First-principles data

## zinc-blende Si0.5Ge0.5, B–vacancy defect pair (BSi–VGe), ordered alloy, total magnetic moment 1 μB for q = 0 and 0 μB for q = -1
HISS + one-dimensional multiphonon theory with HSE06 coupling results
remark: the same atoms are lower as another defect; the spin is unsure; such values missed their lab check badly, and real capture can be far faster
direct multiphonon capture cross-section at 300 K (electron capture at charge 0): 7e-23 cm²

## tetragonal LaRu2As2 in I4/mmm, #139, r2SCAN lattice parameters and atomic positions
PBEsol + Boltzmann transport with a constant mean free path results
remark: not checked against measurements
transverse orbital magnetoresistance Δρ/ρ (averaged over three axes, with field times mean free path at 100 T nm): 0.49 %
transverse orbital magnetoresistance Δρ/ρ (averaged over three axes, with field times mean free path at 1000 T nm): 18 %
longitudinal orbital magnetoresistance Δρ/ρ (averaged over three axes, with field times mean free path at 100 T nm): 0.22 %
longitudinal orbital magnetoresistance Δρ/ρ (averaged over three axes, with field times mean free path at 1000 T nm): 11 %

## α-AlF3, Sn on the Al site (SnAl)
r2SCAN with HSE06 band edges results
remark: the host's gap may be too narrow; this method missed its lab check
transition level above valence band (+1/0): 6.46 eV
transition level below conduction band (+1/0): 4.05 eV
transition level above valence band (0/-1): 6.80 eV
transition level below conduction band (0/-1): 3.72 eV

## O vacancy near the amorphous Al2O3/amorphous InGa3Zn2O8 interface, interface 1, depth 3.0 Å into a-Al2O3, first shell of 3 Al, Fermi energy at the a-InGa3Zn2O8 VBM, molecular O2 as reference
HISS results
remark: one site in one model; not checked against measurements
formation energy (charge +1): 2.86 eV
formation energy (charge 0): 6.21 eV

## non-crystalline Ga2O3, O atom (bonded to 3 Ga; 2.66 Å from the defect) at an O vacancy (charge 0; the missing O was bonded to 3 Ga; nearest metals Ga at 1.3 Å, Ga at 1.7 Å, Ga at 2.4 Å, Ga at 3.3 Å and Ga at 3.7 Å)
LAK on r2SCAN geometries results
remark: such values missed their lab check; a learned potential made the glass
quadrupole coupling C_Q of ¹⁷O: 4.88 MHz

## non-crystalline In2O3, In atom (neighbours O at 2.09, 2.12, 2.14, 2.17 and 2.20 Å; nearest metal In at 3.09 Å; 2.15 Å from the defect) at an O vacancy (charge +2; the missing O was bonded to 3 In; nearest metals In at 2.2 Å, In at 2.6 Å, In at 2.7 Å, In at 3.4 Å and In at 3.7 Å)
LAK on r2SCAN geometries results
remark: such values missed their lab check, which had only other elements; a learned potential made the glass; includes a lasting rearrangement of the glass
quadrupole coupling C_Q of ¹¹⁵In: 303 MHz
field-gradient asymmetry η: 0.54

## bare W(110), MoCl5 adsorbed on a full inhibitor layer of butyl(dimethylamino)dimethylsilane (bound by SiMe2(nBu)(NMe2) → SiC8H20N* + ½ H2; 2.0 per nm²), less one molecule per cell,, 1.48 nm² cell, gas at 10 Pa
transition-state theory on r2SCAN+rVV10 results
remark: not checked against measurements; with estimated vibrations
log10 of the equilibrium fractional coverage by the intact molecule, ignoring reactions (400 °C): 0.0

## thermal ALD of CoSi on Co/Si-terminated CoSi(100) from Co(CO)3(NO), then Si2Cl6, then H2, doses: 10 Pa for 2 s then 100 Pa for 10 s then 100 Pa for 10 s, with 5 s purges
a mean-field microkinetic model on rev-vdW-DF2 (worse than guessing on published processes) results
remark: this model missed its lab check; growth from the precursor alone may be false; the model has no sink for the precursor's carbon, so any that stays limits growth; saturation is unsure, as dense layers rebuild the surface; no growth of CoSi, with solid Si3N4 favoured; that may be false, as this functional puts deposition too far uphill; not yet steady
net Co growth per cycle (100 °C): 0.00 atoms/nm²
net Si growth per cycle (100 °C): 0.029 atoms/nm²